Crystal, Space group, System, Functional, Remark, Result
KRuO3, Pm-3m, -, PBEsol+DMFT, -, maximum long-time d-shell magnetic moment in the paramagnetic phase 0.705 μB; maximum instantaneous local moment of a d shell 1.788 μB; effective mass enhancement 1.576
In2Al4PSb5, P3m1, -, PET-MAD-S 1.6 (machine-learned potential), -, elastic constant C44 21.18 GPa; Poisson's ratio ν_H in the Hill approximation 0.290; Vickers hardness H_V from an empirical formula 3.801 GPa; longitudinal wave velocity of the polycrystalline aggregate 4.319 km s⁻¹; polycrystalline transverse sound velocity 2.348 km s⁻¹; θ_D from the mean sound velocity 252.1 K
LaGaPBi, C2221, -, r2SCAN meta-GGA, -, mass density 7.209 g/cm³; mean NN distance 2.811 Å; cell parameter a 4.258 Å; unit-cell parameter b 22.70 Å; c-axis lattice parameter 4.275 Å; mean distance between the phosphorus site and the 2 closest atoms 2.517 Å
La2CoSiGe, Cm, -0.8% uniaxial strain parallel to [100], r2SCAN meta-GGA, -, largest Ge–ligand distance in the first coordination shell 2.582 Å
SrCa3Ge6, Pm, -, HSE06 hybrid DFT, -, cell volume per atom 28.7 Å³/atom
GaCoF6, R-3, -, r2SCAN meta-GGA, -, cell volume per atom 11.6 Å³/atom
RaAg2SiS4, I222, -, r2SCAN meta-GGA, -, cell volume per atom 24.1 Å³/atom
Ni2RhAl4, R-3m, -, r2SCAN meta-GGA, -, DOS near E_F (about ±0.2 eV) 0.221 states/eV per atom
Hf3Ir2PdGaAl2, Amm2, -, DFT-LDA, doubtful: it includes the strain energy of another functional's geometry, heat of formation -0.91 eV per atom
V4CrMn, P4/mmm, (100)-plane biaxial strain: -1.2%, r2SCAN meta-GGA, -, c-axis lattice parameter 8.741 Å; mass density 7.074 g/cm³; mean NN distance 2.476 Å; minimum first-shell coordination distance d_min of Cr 2.481 Å; largest Cr–ligand distance in the first coordination shell 2.481 Å; strain along the (100) plane normal 0.936 %
C5H4N2O2, P21/m, -1% uniaxial strain parallel to [010], r2SCAN+D3(BJ), doubtful, conduction-band effective mass 2.99 mₑ
Zr2In2C, R-3m, -, DFT (PBEsol), -, min. optical phonon freq. at Γ (imag. as negative) 50.23 cm⁻¹
WMoO6, -, "2D sheet, under an in-plane biaxial strain of +0.8%", HSE06 hybrid DFT, doubtful, CBM depth below vacuum 6.43 eV
InGa2BP4, R3m, -, PET-OMat-S (machine-learned potential), -, cell volume per atom 19.8 Å³/atom
Li2NbVSe4, P-6m2, -, r2SCAN0, -, calculated electronic band gap 1.29 eV
lutetium dodecaboride (LuB12), Fm-3m, -, DFT-LDA, -, cell volume per atom 7.6 Å³/atom
LiBaCoH6, F-43m, -, RPA@r2SCAN, -, heat of formation -0.34 eV per atom
K2ZnSnSe4, I-42m, -, HSE06 hybrid DFT, -, heat of formation -0.95 eV per atom
gadolinium trihydride (GdH3), P63/mmc, (0001)-plane biaxial strain: -1%, mBEEF, -, net magnetization 1.75 μB per atom
CsUZrTe5, Pmma, +1.5% shear strain between [001] and [010], r2SCAN meta-GGA, -, DOS near E_F (about ±0.4 eV) 0.527 states/eV per atom; spin polarization around the Fermi energy 49.60 %; largest single-site spin moment (m_max) 2.281 μB; ΔE vs. the undeformed cell 0.166 meV/atom; shear stress 0.100 GPa
Fe2Co3Cu3, P-4m2, -1% uniaxial strain parallel to [110], EAM (force field), -, ΔE vs. the undeformed cell 0.502 meV/atom; stress along the uniaxial loading direction (positive for tension) -1.407 GPa
Ru7Co, Fm-3m, -1.6% biaxial strain in the (001) plane, DFT-LDA, -, DOS near E_F (about ±0.2 eV) 1.002 states/eV per atom; ΔE vs. the undeformed cell 12.64 meV/atom; half-trace of the in-plane stress tensor (compression negative) -9.884 GPa
Sc4SnAsTe2, P2/m, -, r2SCAN meta-GGA, -, heat of formation -1.27 eV per atom
SrAg5, F-43m, -, PET-OMat-S (machine-learned potential), -, bulk modulus K 58 GPa
Ac2HfN2S2, I4/mmm, +3% uniaxial strain parallel to [001], HSE06 hybrid DFT, -, calculated electronic band gap 1.97 eV
Pt2Si3, P63/mmc, -, LAK, -, DOS near E_F (about ±0.2 eV) 0.242 states/eV per atom
SrScNi2Ga2, P-3m1, -, r2SCAN+rVV10, -, heat of formation -0.53 eV per atom
Ag2CuIn3, P3m1, -, r2SCAN meta-GGA, -, calculated electronic band gap 0.00 eV
Na2ScPSe2S2, P2/m, -, optPBE-vdW, -, heat of formation -1.09 eV per atom
Nb4Co3Ni3Cu2, Pm, -, r2SCAN meta-GGA, -, heat of formation -0.04 eV per atom
NaGaAsH, P63mc, -, r2SCAN meta-GGA, -, conduction-band effective mass 0.11 mₑ
Ni2Se3S, C2/m, "C2/m-ordered, unlike-pair fraction 42%", DFT-LDA, doubtful: it includes the strain energy of another functional's geometry, heat of formation -0.34 eV per atom